O vacancy with extra NH, near the a-HfO2/a-In2O3 interface, 1.0 Å into the a-HfO2 from interface 1 | hybrid DFT (HSE06) (remark: one site in one model; a metastable level; the passivant doesn't stay bonded at the defect; the defect moves or rebonds away from this site; a nearby site is lower; a lower state of another sort isn't counted; includes a wider rearrangement of the stack; its depth differs with its charge; this method missed its lab check) | ε(+5/+4) − E_VBM, a-In2O3: 1.94 eV | ε(+4/+3) − E_VBM, a-In2O3: 1.86 eV